First-principles data

Calculations on BrCsLi2Te in I4mm with r²SCAN-L yield an atomic volume of 30.6 Å3/atom.